First-principles data

[HISS] near-interface As dangling bond with two As-Ga back bonds in Al2O3/As-terminated GaAs(001), 0.7 Å into the GaAs from interface 1, the upper As-terminated (001) face of GaAs against Al2O3, total charge 0, reaction: among the atoms of As• + HCl, a step that breaks Cl-H and forms As-H and Al-Cl (remark: one path at one site in one model; a more direct path may be much lower; not checked against measurements): E_TS − E(DB⁰) − E(HCl, gas) = 0.89 eV